C<sub>12</sub>H<sub>28</sub>N<sub>6</sub>NiO<sub>6</sub> (P-1, No. 2) by r2SCAN+rVV10 → computed least direct gap slope with log volume 1.92 eV, hydrostatic bulk modulus 16.5 GPa
Ti<sub>2</sub>MoFe (Pmma, No. 51) by r²SCAN → mean Bader basin volume (Ti) 10.4 Å³, mean Bader basin volume (Mo) 20.6 Å³, mean Bader basin volume (Fe) 17.3 Å³